Computed values

ωB97X-D3(BJ) predicts that gaseous RuCl2(CO)3⁺ (doublet, cation of: tricarbonyldichlororuthenium) has a Hirshfeld charge on the Ru atom of 0.52 e, a Hirshfeld charge on each Cl atom of -0.08 e, a least positive Hirshfeld charge on one carbonyl ligand of 0.19 e, a most positive Hirshfeld charge on one carbonyl ligand of 0.22 e, a Hirshfeld spin population on the Ru atom of 0.54 and a Hirshfeld spin population on each Cl atom of 0.23. r2SCAN predicts that hydrogen interstitial (H_i) in a-In-Ga-Zn-O with In:Ga:Zn = 2:1:2 (charge state -1, H forms a hydroxyl on an O with three Zn neighbours (2.00, 2.05, 2.06 Å), nearest other O 2.5 Å from H) (remark: a learned potential made the glass; this method's wavenumbers just missed their lab check) has a harmonic O-H stretch wavenumber of 3398 cm-1, a O-H bond length of 0.980 Å and a Bader charge of H of 0.53 e. r²SCAN + T-matrix and Boltzmann transport gives a Be-on-Hf substitution in monoclinic hafnium(IV) oxide (1×10²⁰ cm⁻³ defects in the -2 charge state, Be displaced on relaxation into an interstitial–vacancy-like pair, without phonon–carrier scattering) (remark: this method missed its lab check on dopants that give free carriers; the defect's scattering is probably a little low; the host's anharmonic force constants fit less well than usual) a mean phonon-defect scattering rate (1.5 THz) of 12 ns⁻¹, a mean phonon-defect scattering rate (2 THz) of 39 ns⁻¹, a mean phonon-defect scattering rate (3 THz) of 74 ns⁻¹, a mean phonon-defect scattering rate (4 THz) of 83 ns⁻¹, a mean phonon-defect scattering rate (6 THz) of 99 ns⁻¹ and a mean phonon-defect scattering rate (8 THz) of 93 ns⁻¹. r2SCAN predicts that an Rh atom inserted into amorphous InGaZnO₄ (q = +2, cell-to-cell mean) (remark: a learned potential made the glass; charge or spin leaves the guest in some cells) has a Bader charge of Rh (at the start of migration) of 1.22 e, a net spin moment (at the start of migration) of 1 μB, a distance from Rh to its nearest atom (at the start of migration) of 2.01 Å and a strain energy of the glass (at the start of migration) of 4.71 eV. B2GP-PLYP-D3(BJ)//ωB97X-D3(BJ) predicts that the gas-phase dissociation SiCl3(NiPr2) → SiCl2(NiPr2) + Cl (remark: not checked against measurements) has a bond dissociation energy at 0 K of 4.69 eV. HSE06 on r²SCAN geometries predicts that an In atom (with a share of the trapped electrons; neighbours O at 2.05, 2.18 and 2.22 Å; nearest metal In at 2.95 Å; 3.88 Å from the defect) at interstitial H (charge -1; as a hydroxyl; nearest metals In at 2.6 Å, In at 2.6 Å, Zn at 2.7 Å, In at 2.7 Å and In at 2.9 Å) in amorphous In-Zn oxide (In:Zn = 1:1) (remark: such values missed their lab check, which had only other elements; a learned potential made the glass; it may ionize in a larger cell; metals trap two of the electrons, and in HSE06 such forms are almost never as stable as charge +1) has a quadrupole coupling C_Q of ¹¹⁵In of 258 MHz and a field-gradient asymmetry η of 0.60. PBEsol predicts that wurtzite Al₀.₇₅Sc₀.₂₅N containing 33.3 at.% gallium relative to total cations (unstressed, disorder represented by a single Al₂₀Ga₁₆Sc₁₂N₄₈ quasirandom cell) has a static permittivity perpendicular to c (at fixed strain) of 10.21 and a static permittivity along c (at fixed strain) of 12.76. rev-vdW-DF2 gives breakdown of CCHCHCC already adsorbed on Al/Rh-terminated RhAl(110) into CHCHCC* and adsorbed C (remark: the barrier may be too low, as DFT didn't follow the whole path) a C-C distance in the transition state (breaking bond) of 2.23 Å, a magnitude of the transition state's imaginary frequency (rigid slab) of 211 cm-1, a net Bader charge on the adsorbate in the transition state of -1.92 e and a zero-point correction to the forward barrier of -0.08 eV. r2SCAN gives the H-N interstitial pair in copper dialuminide in I4/mcm, No. 140 (θ-phase structure, supercell of 96 sites, pair separation 2.94 Å, no shared host neighbors, H with 2 Al neighbors, N with 4 Al neighbors) a change in the relaxation volume on pairing of -1.5 Å³, a largest displacement of a host atom of 0.25 Å, a Bader charge of H of -0.93 e, a shortest H-Al distance of 1.69 Å, a Bader charge of N of -2.39 e and a shortest N-Al distance of 1.89 Å. HSE06 + transition-state theory with a kT/h prefactor gives a trivalent silicon defect (neighbors: 2 Ge + 1 O) near the interface of Si-lattice-matched strained Si₀.₇₅Ge₀.₂₅(001) with a HfO₂-on-SiO₂ dielectric (0.4 Å into the Si0.75Ge0.25 from interface 4, the lower (001) face of Si0.75Ge0.25 against SiO2, total charge 0, reaction: Si-H + NH3 → Si-NH2 + H2) (remark: one path at one site in one model; the products have a lower arrangement; not checked against measurements) a log10 of the zero-point-corrected reverse rate per second (at 125 °C) of -3.8 and a log10 of the zero-point-corrected reverse rate per second (at 400 °C) of 3.3. ωB97X-D3(BJ) gives gaseous InH2Ph⁺ (doublet, cation of: dihydrido(phenyl)indium) a Hirshfeld charge on the In atom of 0.70 e, a Hirshfeld charge on each lone H on the central In of -0.07 e, a Hirshfeld charge on the phenyl ligand of 0.44 e, a Hirshfeld spin population on the In atom of 0.10, a Hirshfeld spin population on each lone H on the central In of 0.01 and a Hirshfeld spin population on the phenyl ligand of 0.87. RPBE on rescaled r²SCAN geometries predicts that cleavage fracture on a (111) plane decorated with As_Cu substitutional defects in copper in Fm3̄m, No. 225 (4.52 As atoms/nm² (1 per 4 primitive surface cells), charge-neutral supercell, cleaved between atomic layers 2.06 Å apart) (remark: not checked against measurements) has a relaxed work of separation (both faces together) of 1.56 J/m². HSE06+D3(BJ)//r²SCAN+rVV10 predicts that Rh_6 adsorbed on a 2D h-BN monolayer (lowest-energy isomer identified, without surface reaction) (remark: the same calculation in r2SCAN+rVV10 missed its lab check; the program warned about an electronic state) has a binding energy per atom against isolated adatoms (positive if bound) of 1.67 eV, a binding energy per atom against free atoms (positive if bound) of 2.56 eV and an energy to split into adsorbed clusters of 4 and 2 atoms of 3.15 eV. RPBE + transition-state theory with a kT/h prefactor gives regular Ge–Ge pair bond in the near-interface region of GeO₂ on Ge(001) (1.1 Å into the Ge from interface 1, total charge 0, reaction: Ge-Ge + H2O → Ge-OH + H-Ge) (remark: one path at one site in one model; an end point may not be fully relaxed; not checked against measurements) a log10 of the zero-point-corrected forward rate per second (at 125 °C) of -14.8, a log10 of the zero-point-corrected forward rate per second (at 400 °C) of -3.3, a log10 of the zero-point-corrected reverse rate per second (at 125 °C) of 4.9 and a log10 of the zero-point-corrected reverse rate per second (at 400 °C) of 8.4. optB88-vdW//rev-vdW-DF2 predicts that the reaction SiHN(CH₃)₂* → N(CH₃)₂* + SiH* on Si-terminated MnP-type RhSi(011) (axes b < a < c) (remark: the same calculation in rev-vdW-DF2 missed its lab check) has an activation barrier from the adsorbed reactant of 0.57 eV. RPBE + dilute-defect thermodynamics with r²SCAN vibrations predicts that antisite–interstitial pair (Si_Ni + Ni_i) in nickel disilicide in Fm3̄m, No. 225 (most stable of the geometries considered) (remark: not checked against measurements; which defect holds an off-stoichiometry is unsure) has a log10 of the equilibrium concentration per lattice site at 400 °C (stoichiometric crystal) of -17.1, a log10 of the equilibrium concentration per lattice site at 400 °C (0.2 at.% excess Ni) of -18.0 and a log10 of the equilibrium concentration per lattice site at 400 °C (0.2 at.% excess Si) of -15.8. r2SCAN gives glassy Ti₄₂C₁₇N₄₁ (spin-unpolarized) (remark: a learned potential made the glass) a mean Bader charge of C of -0.75 e, a mean Bader charge of N of -1.59 e and a mean Bader charge of Ti of 1.89 e. r²SCAN with semicore states gives an O atom (bonded to 4 In at 2.10 to 2.45 Å) in amorphous In-Ga-O with In:Ga = 3:1 (quenched structure 4, no defects) (remark: such values missed their lab check; a learned potential made the glass) a quadrupole coupling C_Q of ¹⁷O of 4.55 MHz. ωB97X-D3(BJ) gives the reactant complex of the gas-phase ligand exchange Pt(acac)2 + AlH3 → PtH(acac) + AlH2(acac) (singlet; acac: acetylacetonate) a Pt-O distance (bond that the reaction breaks) of 2.00 Å, a Pt-O Mayer bond order (bond that the reaction breaks) of 1.01, a Al-H distance (bond that the reaction breaks) of 1.60 Å, a Al-H Mayer bond order (bond that the reaction breaks) of 0.94, a Pt-H distance (bond that the reaction forms) of 3.23 Å and a Pt-H Mayer bond order (bond that the reaction forms) of 0.02. B3LYP-D4/C-PCM with no outer waters predicts that the [TiF₅(OH)]²⁻ dianion in the aqueous phase (singlet state, octahedral geometry) has a highest harmonic wavenumber of 3809 cm-1. scalar-relativistic ωB97M-V gives a two-atom system of uncharged He and Li in free space (lowest-energy state found, with respect to the isolated atoms) (remark: not checked against measurements) an interaction energy (0.6 Å apart) of 22.51 eV, an interaction energy (0.7 Å apart) of 13.93 eV, an interaction energy (0.8 Å apart) of 8.654 eV, an interaction energy (0.9 Å apart) of 5.414 eV, an interaction energy (1 Å apart) of 3.429 eV and an interaction energy (1.1 Å apart) of 2.217 eV. HSE06 + Boltzmann transport with a constant relaxation time gives Pd₃Tl₂S₂ in R3̄m, No. 166 (crystal structure from r2SCAN) (remark: the same calculation in r2SCAN missed its lab check on Hall coefficients for a constant mean free path; a component's sign depends on the scattering that is assumed) an ordinary weak-field Hall coefficient at 295 K (negative if electron-like) (field along a) of -4.14 ×10⁻¹⁰ m³/C, an ordinary weak-field Hall coefficient at 295 K (negative if electron-like) (field along c) of -2.93 ×10⁻¹⁰ m³/C and an ordinary weak-field Hall coefficient at 295 K (negative if electron-like) (averaged over directions) of -3.74 ×10⁻¹⁰ m³/C. r²SCAN+rVV10 predicts that the etch step (*N)2SiF2 + HF(g) + NH3(g) → (*N)SiF3 + *NH + NH3(g) (HF breaking the Si-N back bond, with NH3 as the proton's relay; once the site has reacted with 1 HF) on β-Si₃N₄ (101̄0) slab with 4.5 surface NH₂ and 4.5 surface NH per square nanometer (A = 1.32 nm² per surface cell) has a length of the new Si-F bond in the product of 1.65 Å and a length of the new N-H bond in the product of 1.01 Å. r²SCAN+rVV10 predicts that N₂O on Ir(111) precovered with 0.25 ML O in fcc sites, (2×2) cell (0.98 intact molecules per nm²) (remark: not checked against measurements; at best metastable, as a reacted form is lower in r2SCAN+rVV10) has an adsorption energy (negative if bound) of -0.69 eV.